Calculated properties

With r2SCAN+rVV10, we obtain for the reaction [C7H6O]* + Mo(CO)6 → [C7H6O]Mo(CO)5* + CO at a full inhibitor layer of benzaldehyde (bound by benzaldehyde → benzaldehyde*; 2.2 per nm²) on TiN(100) (clean surface) (1.78 nm² cell) (remark: not checked against measurements; other bonds change too) a reaction energy (from the separated reactants to the adsorbed products) of 0.25 eV and a reaction energy (from the separated reactants to the separated products) of 0.53 eV. Calculations on the reaction [C4H9S]* + InMe3 → Me* + [C4H9S]InMe2 (InMe3 = trimethylindium) at a full inhibitor layer of butanethiol (bound by BuSH + OH* → C4H9S* + H2O; 3.3 per nm²), less one molecule per cell, on amorphous HfO2 with 6.7 OH per nm² (1.19 nm² cell, gas at 10 Pa) with transition-state theory on ωB97M-V//r2SCAN+rVV10 (remark: not checked against measurements; no saddle was found; one patch of a glass that a learned potential made; the products lie above the transition state; with estimated vibrations) yield a log10 of the net rate per site in s⁻¹, ignoring competing reactions (150 °C) of -15.9, a log10 of the net rate per site in s⁻¹, ignoring competing reactions (250 °C) of -11.8 and a log10 of the net rate per site in s⁻¹, ignoring competing reactions (350 °C) of -9.0.